compound  symmetry  case  functional  calculated bandgap energy [eV]
CaMg3Cu3  P63/m  (0001) surface, 10.6 Å film  HSE03  0.0
tetragonal CaMgLa$_{2}$  P4/mmm  (110) surface, film thickness 14.1 Å  HSE03+SOC  0.0